Q: What does GLLB-SC give for Ba2SiS4 (barium orthothiosilicate) [P2_1/m, No. 11]?
A: The theoretical band gap is 5.5 eV.